First-principles data

r2SCAN+rVV10 run on Na3LaI3Br3 in R3 finished: formation energy per atom = -1.75 eV per atom
DFT (r2SCAN) run on HfMoSn4 in P4/nbm finished: volume = 22.5 Å³ per atom
DFT (r2SCAN) run on monoclinic TiTeBr in #6 finished: net magnetic moment μ = 0.33 μB/atom
r2SCAN+U run on NaMnF5 in C2/c finished: volume = 13.4 Å³ per atom
the learned potential PET-OMATPES, at its own relaxed structure and not DFT's run on Zr2VH6 in I4/mmm finished: volume V from ML-potential-only geometry optimization = 8.34 Å³ per atom, MLIP formation energy of the MLIP-relaxed structure = -0.486 eV per atom, energy above the hull after geometry optimization with a machine-learning force field alone = 12 meV atom⁻¹
DFT (r2SCAN) run on BaSrIrH5 in P4/nmm finished: density ρ = 5.85 g/cm3, energy relative to competing phases = 1 meV atom⁻¹, energy of cohesion = 3.52 eV per atom
the learned potential PET-MAD, at its own relaxed structure and not DFT's run on Tl2Cu2SiSe4 in I222 finished: mean atomic volume of the MLFF-optimized structure = 24.53 Å³ per atom, formation energy ΔE_f with structures relaxed and evaluated by a machine-learned interatomic potential = -0.395 eV per atom, ML-potential decomposition energy (negative if stable, all structures relaxed with the same potential) = 51 meV atom⁻¹
hybrid DFT (HSE06) run on hexagonal KCuTe in #194 finished: calculated lowest direct bandgap = 1.67 eV
DFT (r2SCAN) run on orthorhombic thallous nitrate in #62 finished: high-frequency dielectric constant = 3.41
hybrid DFT (HSE06) run on rhombohedral LiCaF₃ in #161 finished: calculated energy band gap = 9.66 eV
r2SCAN+rVV10 run on tetragonal RhBS₂ in #122 finished: net magnetic moment μ = 0.00 μB/atom
hybrid DFT (HSE06) run on Ag2WO4 in Fmm2 finished: net magnetic moment μ = 0.00 μB/atom
DFT (r2SCAN) run on RbXeF5 in Imm2 finished: net magnetic moment μ = 0.00 μB/atom
DFT (r2SCAN) run on orthorhombic K₄CrAgSb₂ in #51 finished: density ρ = 3.35 g/cm3, energy relative to competing phases = 81 meV atom⁻¹, energy of cohesion = 2.24 eV per atom
DFT (r2SCAN) run on tetragonal Mn₂Os₂Al in #139 finished: calculated energy band gap = 0.00 eV
DFT (PBE) run on orthorhombic K₂LiAlSb₂ in #72 finished: volume = 30.6 Å³ per atom